First-principles data

## InAs(110) clean surface, reaction MoO2Cl2 → MoO2Cl* + Cl* (dissociative adsorption), slab model with a 1.57 nm² lateral cell
r²SCAN+rVV10 results
length of the new Mo-As bond in the product: 2.45 Å
length of the new Cl-In bond in the product: 2.38 Å